First-principles data

r²SCAN+rVV10 run on pristine wurtzite ZnO(10-10), surface Zn atom (bonded to 3 O, and to N of the adsorbate; level with the adsorbate-free surface's top heavy atom; one of 2 alike) beside the adsorbed product of the step Zr(NMe2)4 → Zr(NMe2)3* + NMe2*, adsorption density 0.75 nm⁻² (remark: the product may have lower forms) finished: length of the shortest zinc–oxygen bond = 1.94 Å, length of the longest zinc–oxygen bond = 2.05 Å, interatomic distance of the Zn-N bond (substrate to adsorbate) = 2.04 Å